First-principles data

HfC (hafnium carbide) (space group P6<sub>3</sub>/mmc), neutral C monovacancy, 32-site supercell, μ_C at the C-rich limit; GGA-PBE (remark: doubtful); defect formation energy: 2.0 eV
In<sub>2</sub>AlAs<sub>2</sub>Sb (space group P3m1); GGA-PBEsol; elastic constant C33: 105.0 GPa; elastic constant C44: 22.72 GPa; Poisson's ratio (Hill average): 0.299; Vickers hardness (empirical estimate): 3.827 GPa
ordered Hf<sub>0.4</sub>Zr<sub>0.6</sub>S<sub>2</sub> (space group C2/m); PBE+D3(BJ) (remark: doubtful: differences from other cells or methods may come from unequal k-meshes, smearings or other settings); mean electron mass: 0.59 m_e
NaAgBi<sub>2</sub>Cl<sub>8</sub>, 2D sheet; CHGNet 0.3.0+D3(BJ) (machine-learned potential); energy of mixing from AgBiCl4 and NaBiCl4 as such sheets: -0.323 meV/atom